Computed values

trigonal LaYP₂O₈ (space group P-3m1, no. 164) by r2SCAN → mean Bader basin volume (La) 18.6 Å³, mean Bader basin volume (Y) 13.0 Å³, mean Bader basin volume (P) 2.7 Å³, mean Bader basin volume (O) 16.3 Å³
monoclinic Ba₃Mg₂Bi₂Sb₂ (barium magnesium bismuth antimonide) (space group C2/m, no. 12) by r2SCAN+rVV10 → mean Bader basin volume (Ba) 30.1 Å³, mean Bader basin volume (Mg) 8.7 Å³, mean Bader basin volume (Bi) 59.5 Å³, mean Bader basin volume (Sb) 48.5 Å³
rhombohedral intermetallic Y₃ScFe₈ (space group R3m, no. 160) by r2SCAN → mean Bader basin volume (Y) 15.1 Å³, mean Bader basin volume (Sc) 11.7 Å³, mean Bader basin volume (Fe) 17.0 Å³
monoclinic C₁₂H₁₂FeN₁₀O₂ (space group P2₁/c, no. 14) by r2SCAN+rVV10 → mean Bader basin volume (Fe) 8.3 Å³, mean Bader basin volume (C) 9.7 Å³, mean Bader basin volume (O) 16.1 Å³, mean Bader basin volume (N) 12.0 Å³, mean Bader basin volume (H) 4.7 Å³